D022 VNi<sub>3</sub>(101) surface, terminated by a half layer of Ni, with Ni and V beneath by r2SCAN meta-GGA => surface energy 3.15 J m-2
hexagonal strontium aluminate in P6<sub>3</sub> by r2SCAN meta-GGA => formation energy per atom -3.32 eV/atom [experiment: SrAl2O4 (P21): formation enthalpy -2338.9 kJ/mol, or -3.463 eV/atom (298 K)]
triclinic bismuth nickelate(-112) surface, terminated by 2 O, with 2 O and O beneath by r2SCAN+U => empty surface state depth below E<sub>C</sub> 0.26 eV, directionally averaged tensile surface stress 1.7 N/m
antifluorite Mg2Sn in Fm-3m, neutral Sn vacancy, Sn-rich by r2SCAN meta-GGA => variation of the total magnetic moment 0.0 Bohr magnetons
hexagonal Y<sub>5</sub>Ge<sub>3</sub>C in P6<sub>3</sub>/mcm, neutral vacancy on the carbon sublattice, C-rich regime by r2SCAN meta-GGA (remark: Another defect let the crystal relax to a form that is 5 meV per atom lower, so the crystal may be unstable, though in a metal so small a gain may come from the sampling of k-points) => formation energy E<sub>f</sub> -0.91 eV
hexagonal Fe<sub>3</sub>Sn, dilute-limit Mn incorporation by r2SCAN meta-GGA (remark: it replaces Fe) => enthalpy of dissolution per solute atom at saturation 0.03 eV, solute relaxation volume 1.5 Å³ per solute atom, μ<sub>solute</sub> 3.4 Bohr magnetons
silicon, pair made of a cobalt interstitial and substitutional gallium by HSE06 hybrid DFT => E<sub>b</sub> (> 0 is attractive) for Ga<sub>Si</sub>′ + Co<sub>i</sub><sup>•</sup> ⇌ (Ga<sub>Si</sub>–Co<sub>i</sub>)<sup>×</sup> 0.59 eV
tetragonal HgCd<sub>3</sub>Te<sub>4</sub> in P-4m2, tellurium antisite on the mercury site by DD-RSH-CAM => (2+/+) defect level above the top of the valence band 0.29 eV, (2+/+) defect level below the bottom of the conduction band 1.15 eV, (+/0) defect level above the top of the valence band 0.48 eV, (+/0) defect level below the bottom of the conduction band 0.96 eV, (0/2−) defect level above the top of the valence band 1.11 eV, (0/2−) defect level below the bottom of the conduction band 0.33 eV